Computed values

According to HSE06 hybrid DFT, Ti2FeIr2CoAl2 in P-4m2 has a formation energy of -0.92 eV per atom.